| crystal | space group | system | method | remark | result |
|---|---|---|---|---|---|
| tetragonal AlCdPt$_{6}$ | P4/mmm | - | r²SCAN | - | crystal density 17.61 g cm⁻³; average nearest-neighbour interatomic distance 2.740 Å; a 3.954 Å; unit-cell parameter c 7.897 Å; average Cd-site bond length (12 nearest neighbors) 2.845 Å |
| tetragonal SnSi$_{4}$ | I$\bar{4}$m2 | -1% biaxial strain in the (001) plane | r²SCAN | - | a 3.956 Å; unit-cell parameter c 28.65 Å; crystal density 3.422 g cm⁻³; average nearest-neighbour interatomic distance 2.409 Å; shortest bond length from Sn to its first coordination sphere 2.546 Å; distance from Sn to its farthest first-shell neighbor 2.546 Å |
| orthorhombic Cd$_{3}$Mg$_{2}$Se$_{4}$Te | Imm2 | - | r²SCAN | doubtful | harmonic average of the effective mass of holes over crystal directions 0.417 m₀ |
| Ge4Te3Se | Pm-3m | - | r2SCAN+SOC | - | volume per atom 26 Å3/atom |
| orthorhombic Al$_{2}$Cr$_{3}$B$_{2}$ | Cmmm | +2% biaxial strain in the (001) plane, other dimensions held | r²SCAN | not the ground state | average nearest-neighbour interatomic distance 2.166 Å; shortest bond length from Al to its first coordination sphere 2.291 Å; distance from Al to its farthest first-shell neighbor 2.291 Å |
| tetragonal AlFeLa$_{2}$O$_{6}$ | P4/mmm | - | GGA-PBEsol | - | electronic DOS in a window of about ±0.2 eV centered on the Fermi energy 0.322 states/eV per atom; electron spin polarization in an energy window around E$_{F}$ -79.01 %; maximum site-projected spin moment 1.087 μ_B |
| cubic BSe | F$\bar{4}$3m | - | HSE | - | electronic DOS in a window of about ±0.2 eV centered on the Fermi energy 0.717 states/eV per atom; average Fermi velocity 7.463 10⁵ m/s |
| USbAsO$_{6}$ | - | 2D form | r²SCAN | doubtful | ionisation energy 6.6 eV |
| tetragonal Bi$_{2}$Ni$_{2}$ScCe | P$\bar{4}$m2 | - | r²SCAN | - | net magnetic moment μ 0.2 μB per atom |
| cubic Cu$_{4}$ZrIn | F$\bar{4}$3m | - | r²SCAN | - | volume per atom 15 Å3/atom |
| rhombohedral Sb$_{4}$Te$_{3}$ | R$\bar{3}$m | - | r2SCAN+rVV10 | - | volume per atom 32 Å3/atom |
| Ta2ReS4Se2 | P3m1 | - | optB88-vdW | - | electronic DOS in a window of about ±0.2 eV centered on the Fermi energy 0.794 states/eV per atom; electron spin polarization in an energy window around E$_{F}$ 3.83 %; maximum site-projected spin moment 0.233 μ_B |
| rhombohedral Sn$_{3}$CdSe$_{2}$Te$_{2}$ | R3m | - | GGA-PBEsol | - | volume per atom 28 Å3/atom |
| trigonal Pt$_{5}$Se$_{8}$Te$_{2}$ | P3m1 | - | HSE | doubtful: it includes the strain energy of another functional's geometry | formation enthalpy -0.5 eV atom⁻¹ |
| Ca7In3O2 | Cmmm | at 0.5 GPa | r²SCAN | - | volume per atom 23 Å3/atom |
| trigonal CoIrLaO$_{6}$ | P312 | at 4 GPa | MACE-MPA-0 (machine-learned potential) | - | volume per atom 13 Å3/atom |